Calculated properties

* isolated B⁰–Br⁰ atom pair, lab energies for Br on stationary B, classical scattering off the repulsive wall of the lowest electronic state found: scalar-relativistic r2SCAN (remark: not checked against measurements) S_n at 839 eV 416 eV Å², S_n at 2518 eV 661 eV Å², S_n at 8392 eV 971 eV Å², S_n at 25175 eV 1170 eV Å²